Within PBEsol, perovskite SrHfO3:Ba (2 Ba_Sr per 8 f.u.) (monodomain at 0 K and constant strain, one unstressed quasi-random configuration, SG P21/m, pseudocubic lattice parameters a ≤ b ≤ c) (remark: the same calculation in r2SCAN+rVV10 missed its lab check) is found to have a lowest principal static permittivity of 29.0, a middle principal static permittivity of 34.1 and a highest principal static permittivity of 37.0. Within HSE06 on r2SCAN geometries, an O atom (bonded to 2 In and 1 Ga; 3.24 Å from the defect) at an O vacancy (charge +2; the missing O was bonded to 3 In; nearest metals In at 2.3 Å, In at 2.5 Å, In at 2.6 Å, In at 2.6 Å and Ga at 3.5 Å) in amorphous indium gallium oxide with an atomic In:Ga ratio of 3:1 (remark: such values missed their lab check; a learned potential made the glass) is found to have a quadrupole coupling C_Q of ¹⁷O of 5.65 MHz. Within r2SCAN+rVV10, the etch step *ZrF5 + HCl(g) → *ZrF5-Cl + H (on 1 O) (HCl splitting its H-Cl bond) on fluorinated monoclinic ZrO2(-111), with 18.0 F per nm² (1.33 nm² surface cell) (remark: a surface atom is also pulled from its site; other bonds change too; the product isn't quite the equation's; the surface is metastable, as it has a lower form) is found to have a zero-point correction to the reaction energy (from the separated reactants to the product) of 0.16 eV. Within LAK + Boltzmann transport with a constant mean free path, LaAl2Ge2 (space group P-3m1) (r2SCAN-relaxed structure) (remark: not checked against measurements) is found to have a transverse orbital magnetoresistance Δρ/ρ (averaged over three axes, with field times mean free path at 100 T nm) of 0.75 %, a transverse orbital magnetoresistance Δρ/ρ (averaged over three axes, with field times mean free path at 1000 T nm) of 31 %, a longitudinal orbital magnetoresistance Δρ/ρ (averaged over three axes, with field times mean free path at 100 T nm) of 0.62 % and a longitudinal orbital magnetoresistance Δρ/ρ (averaged over three axes, with field times mean free path at 1000 T nm) of 33 %. the gas-phase ion-pair formation e⁻ + SnH2(NMe2) → SnH(NMe2)⁺ + H⁻ + e⁻ was studied in PBE0-D3(BJ)//ωB97X-D3(BJ) (remark: not checked against measurements), where its thermochemical threshold energy at 0 K equals 8.53 eV. Within RPBE//r2SCAN+rVV10, the reaction 1/2 Cl2(g) → Cl(surface) on W(110) slab, initially bare, with Cl surface coverage of 10.6 atoms per square nanometre (0.85 nm² surface cell) (remark: r2SCAN+rVV10 missed its lab check) is found to have a mean reaction energy (from zero up to this coverage) of -1.85 eV and a mean reaction energy (from 7.1 per nm² up to this coverage) of -1.21 eV. the gas-phase reaction TiCl3 → TiCl2 + Cl was studied in optB88-vdW//PBE0-D3(BJ), where its reaction enthalpy at 298 K equals 461.8 kJ/mol. the gas-phase dissociative electron attachment e⁻ + SeCl(OEt) → SeCl⁻ + OEt was studied in PBE0-D3(BJ)//ωB97X-D3(BJ) (remark: not checked against measurements; a structure keeps a stray imaginary mode), where its thermochemical threshold energy at 0 K equals -0.15 eV. Within r2SCAN+rVV10, the reaction Hf-O-H* + Hf(NMe2)4 → Hf-O-Hf(NMe2)3* + HNMe2 (next cycle's ligand exchange; following O-H* + HfCl4 → O-HfCl3* + HCl and then O-HfCl3* + H2O → O-HfCl2(OH)* + HCl and then O-HfCl2(OH)* + H2O → O-HfCl(OH)2* + HCl and then O-HfCl(OH)2* + H2O → O-Hf(OH)3* + HCl; the grafted Hf is bonded to one O and one OH of the surface) on α-cristobalite SiO2(101) with 4.9 single Si-OH groups per nm² (1.63 nm² surface cell) (remark: other bonds change too) is found to have a Bader charge of the reacting O atom at the transition state of -1.34 e, a Bader charge of the reacting H atom at the transition state of 0.58 e, a Bader charge of the reacting Hf atom at the transition state of 2.51 e and a Bader charge of the reacting N atom at the transition state of -1.25 e. An O atom (bonded to 1 In and 3 Zn; 2.84 Å from the defect) at an O vacancy holding one H (charge +1; as H on metal; the missing O was bonded to 1 In and 3 Zn; nearest metals Zn at 1.9 Å, Zn at 2.0 Å, In at 2.3 Å, Zn at 2.4 Å and Zn at 3.1 Å) in amorphous In-Zn oxide (In:Zn = 1:3) was studied in r2SCAN (remark: not checked against measurements; a learned potential made the glass; without the cell's charged background, about 0.2 eV higher per unit of positive charge; with the core hole its sign may differ), where its initial-state O 1s binding-energy shift (relative to its element's mean in the defect-free film) equals 0.35 eV and its initial-state O 1s binding-energy shift (relative to the same atom without the defect) equals 0.13 eV. N on a lattice site (N_C) in C (space group Fd-3m) was studied in DD-RSH-CAM (remark: this method missed its lab check on levels), where its zero phonon line (hole capture at charge 0) equals 3.61 eV, its relaxation energy (hole capture at charge 0) equals 1.35 eV, its mean phonon energy (hole capture at charge 0) equals 72 meV, its lower bound on the Huang Rhys factor (hole capture at charge 0) equals 18.7, its classical barrier to nonradiative capture (hole capture at charge 0) equals 0.95 eV and its emission peak if radiative (hole capture at charge 0) equals 2.26 eV. The reaction Ru(tmm)(CO)3 → Ru(tmm)(CO)2* + CO (Ru(tmm)(CO)3 = tricarbonyl(trimethylenemethane)ruthenium) at a full inhibitor layer of acetic acid (bound by AcOH + NH2* → C2H3O2* + NH3; 4.3 per nm²) on amorphous Si3N4 with surface densities of 4.3 NH2 and 4.3 NH per nm² (1.16 nm² supercell, gas pressure 10 Pa) was studied in transition-state theory on r2SCAN+rVV10 (remark: not checked against measurements; a spectator ligand has slipped on or left its metal; from a constrained structure, not a true saddle; its edge-sharing tetrahedra may be unusually reactive; one patch of a glass that a learned potential made; the constraint may raise the top; the slab has a lower form; the true top may be higher; with estimated vibrations), where its log10 of the net rate per site in s⁻¹, ignoring competing reactions (150 °C) equals -21.1, its log10 of the net rate per site in s⁻¹, ignoring competing reactions (250 °C) equals -17.1 and its log10 of the net rate per site in s⁻¹, ignoring competing reactions (350 °C) equals -14.4. substitutional F on the O site in amorphous Ga-Zn-O (Ga:Zn = 5:1) (at an O site with original Ga–O bond lengths of 1.87, 1.93 and 1.95 Å, EF at the CBM, referenced to ½F2 and ½O2) was studied in HSE06 (relaxed in HSE06) (remark: a learned potential made the glass; not checked against measurements; one site in one model; includes a lasting rearrangement of the glass), where its formation energy (charge +1) equals -0.04 eV. Within LDA, perovskite-type BaTiO3 with 1 Ca on the Ti sublattice and 1 vacancy on the O sublattice per 8 formula units (lowest-energy configuration found, zero stress, space group Pm, pseudocubic axes with a ≤ b ≤ c) (remark: not checked against measurements; a lower form of the perovskite cell exists; functionals give different space groups) is found to have a lattice constant a of 3.917 Å, a lattice constant b of 4.054 Å, a lattice constant c of 4.059 Å, a volume per formula unit of 64.45 Å³ and a mean bond angle at the anions that join octahedra of 170.5 degrees. Within ωB97M-V//ωB97X-D3(BJ), the reactant complex of the gas-phase abstraction Ir(MeCp)(chd) + CH3 → Ir(cyclo[CH2CHCHCHCHCH])(MeCp) + CH4 (doublet; chd: 1,3-cyclohexadiene) (remark: not checked against measurements) is found to have an enthalpy at 298 K relative to the separated reactants of -5.0 kJ/mol. the gas-phase dissociative ionization e⁻ + Co(NMe2)2 → Co(NMe2) + NMe2⁺ + 2 e⁻ was studied in ωB97M-V//ωB97X-D3(BJ) (remark: not checked against measurements; a ground state's spin is unsure; spin-contaminated; the ion is taken intact, though it has a lower isomer), where its thermochemical threshold energy at 0 K equals 11.68 eV. the gas-phase ion-pair formation e⁻ + LaH(OMe)2 → La(OMe)2⁺ + H⁻ + e⁻ was studied in CCSD(T)//ωB97X-D3(BJ) (remark: not checked against measurements), where its thermochemical threshold energy at 0 K equals 6.82 eV. Within ωB97M-V//ωB97X-D3(BJ), the TaBr4⁻ + Br dissociation channel of isolated TaBr5⁻ (remark: not checked against measurements) is found to have a dissociation energy at 0 K of 3.39 eV. Within ωB97M-V//r2SCAN+rVV10, NF3 adsorbed on the hydroxylated (10-10) surface of wurtzite ZnO carrying 3.0 terminal OH, 3.0 bridging OH and 3.0 H2O per nm² (undissociated, 0.75 molecules/nm²) (remark: not checked against measurements; at best metastable, as a reacted form is lower in r2SCAN+rVV10) is found to have an adsorption energy (negative if bound) of -0.25 eV. Within r2SCAN, P42/nmc-phase HfO2 with 12.5% Si on the cation sublattice, dopants filling neighbouring cation planes one by one, the planes normal to the b axis of the polar phase (relaxed lattice, Hf28Si4O64 simulation cell) (remark: the same calculation in r2SCAN+rVV10 missed its lab check) is found to have a mean static permittivity (at fixed strain) of 34.8, a lowest principal static permittivity (at fixed strain) of 22.5, a middle principal static permittivity (at fixed strain) of 38.9 and a highest principal static permittivity (at fixed strain) of 43.1. Interstitial N in InGaZnO4 (space group P2/m) (Ga and Zn ordered in rows, charge +3, C1 symmetry, local vibrational mode: the 2nd highest of 3 found about its light atoms, mainly a stretch of O-N) was studied in HSE06 at r2SCAN's lattice (remark: its lab check passed, but had no case like this; further local modes may be missing), where its harmonic wavenumber equals 1343 cm-1. Within optB88-vdW//rev-vdW-DF2, the elementary step Mo(C2H5)F4* + * → Mo(C2H4)F4* + H* on Mo(110) (remark: this method puts whole depositions too far uphill) is found to have a reaction energy (each species adsorbed separately) of -0.73 eV. Within HSE06 (partly with r2SCAN force constants) + T-matrix and Boltzmann transport, a P dopant on an Al site (P_Al) in alpha-Al2O3 (space group R-3c) (direction-averaged, q = +2, n_def = 1e20 cm⁻³, carrier-phonon scattering not included) (remark: the same calculation in r2SCAN missed its lab check on dopants that give free carriers; the defect's scattering is probably a little low) is found to have a lattice thermal conductivity at 300 K (free paths limited by boundaries to 20 nm) of 11.4 W/(m K), a lattice thermal conductivity at 300 K (free paths limited by boundaries to 100 nm) of 18.8 W/(m K) and a lattice thermal conductivity at 300 K (free paths limited by boundaries to 1000 nm) of 28.0 W/(m K). Within rev-vdW-DF2 on r2SCAN+rVV10 geometries, one Bi atom on an unsupported 1H-MoS2 monolayer in which a single Mo is replaced with Re (remark: the same calculation in r2SCAN+rVV10 missed its lab check) is found to have a binding energy (at its deepest site, against the free atom, positive if bound) of 0.43 eV, an energy relative to the free atom (at the transition state for passing through) of 5.77 eV, an energy relative to an adatom on the pristine sheet (at its deepest site) of -0.03 eV and an energy relative to an adatom on the pristine sheet (at the transition state for passing through) of 6.17 eV. N on a lattice site (N_Ge) in diamond-cubic Ge (space group Fd-3m) (at the measured lattice, charge -1, C3v symmetry, local vibrational mode: the only one, 2-fold degenerate) was studied in r2SCAN (remark: may depend on the cell's size and k-points), where its harmonic wavenumber equals 560 cm-1 and its harmonic wavenumber (¹⁵N in place of ¹⁴N at the defect's N) equals 543 cm-1. the gas-phase reaction Mo(CO)6 → Mo(CO)5 + CO was studied in ωB97M-V//PBE0-D3(BJ) (remark: this method missed its lab check), where its reaction enthalpy at 298 K equals 154.9 kJ/mol. Within a collision-limit estimate on ωB97M-V//PBE0-D3(BJ), the gas-phase reaction GaH2(NH2) → GaH(NH2) + H (remark: not checked against measurements) is found to have a log10 of an upper bound on the high-pressure rate constant in s⁻¹ (200 °C) of -20.7, a log10 of an upper bound on the high-pressure rate constant in s⁻¹ (300 °C) of -14.1 and a log10 of an upper bound on the high-pressure rate constant in s⁻¹ (400 °C) of -9.5. the electron-induced cleavage of a free YH2(NH2) molecule into neutral YH2, the NH2⁺ fragment ion and 2 outgoing electrons was studied in PBE0-D3(BJ)//ωB97X-D3(BJ) (remark: not checked against measurements), where its thermochemical threshold energy at 0 K equals 15.33 eV. An O atom (bonded to 4 In; 3.26 Å from the defect) at an O vacancy (charge +2; the missing O was bonded to 4 In; nearest metals In at 2.1 Å, In at 2.2 Å, In at 2.3 Å, In at 2.3 Å and In at 3.4 Å) in amorphous indium zinc oxide with an atomic In:Zn ratio of 5:1 was studied in LAK on r2SCAN geometries (remark: such values missed their lab check; a learned potential made the glass; includes a lasting rearrangement of the glass), where its quadrupole coupling C_Q of ¹⁷O equals 1.59 MHz. Within HSE06, a Sc dopant on a Si site (Sc_Si) in 4H-SiC (energetically preferred configuration in each charge state) (remark: not checked against measurements) is found to have a relaxation volume (charge -1, Fermi level at the valence band top) of 9.9 Å³, a relaxation volume (charge -1, Fermi level at the conduction band bottom) of 9.5 Å³, a slope of the formation energy with tensile biaxial strain in the (001) plane (charge -1, Fermi level at the valence band top) of -270 meV/% and a slope of the formation energy with tensile strain under uniaxial stress along [100] (charge -1, Fermi level at the valence band top) of -107 meV/%. the reaction Mo(PF3)5(g) + e⁻ → Mo(PF3)4(g) + PF3⁻(g) was studied in ωB97M-V//ωB97X-D3(BJ) (remark: not checked against measurements), where its thermochemical threshold energy at 0 K equals 1.99 eV. the reaction Ru(Me-amd)* + H* → Ru* + HMe-amd* on Ru(10-11) (HMe-amd: N,N'-dimethylacetamidine, Me-amd: N,N'-dimethylacetamidinate) was studied in harmonic transition-state theory on optB88-vdW//rev-vdW-DF2 (remark: the same calculation in rev-vdW-DF2 missed its lab check on barriers; the saddle is only one stage's, and another may be higher; DFT didn't follow the whole path), where its log10 of the forward rate constant in s⁻¹ (200 °C, per site at unit coverages) equals -4.0, its log10 of the forward rate constant in s⁻¹ (300 °C, per site at unit coverages) equals -1.0, its log10 of the forward rate constant in s⁻¹ (400 °C, per site at unit coverages) equals 1.1 and its log10 of the backward rate constant in s⁻¹ (300 °C, per site at unit coverages) equals 1.0.